Computed values

With transition-state theory on r²SCAN+rVV10, we obtain for bis(cyclopentadienyl)dimethylhafnium adsorbed on a full inhibitor layer of (dimethylamino)trimethylsilane (bound by SiMe3(NMe2) + H* → SiC3H9* + C2H7N; 2.5 per nm²) on non-crystalline HfO2 with 6.7 surface OH groups per square nanometer (1.19 nm² cell, gas at 10 Pa) (remark: not checked against measurements; one patch of a glass that a learned potential made; with estimated vibrations) a log₁₀ of the equilibrium fractional surface coverage of the undissociated molecule at 250 °C, reactions excluded of -7.5. Calculations on (1-ethyl-1,4-cyclohexadiene)(ethylbenzene)ruthenium adsorbed on a full inhibitor layer of butylphosphonic acid (bound by BuPO3H2 + OH* → PC4H10O3* + H2O; 3.4 per nm²), less one molecule per cell, on non-crystalline SiO2 with 4.1 surface OH groups per square nanometer (1.45 nm² cell, gas at 10 Pa) with transition-state theory on rev-vdW-DF2//r²SCAN+rVV10 (remark: not checked against measurements; one patch of a glass that a learned potential made; the slab has a lower form; with estimated vibrations) yield a log₁₀ of the equilibrium fractional surface coverage of the undissociated molecule at 250 °C, reactions excluded of -7.5.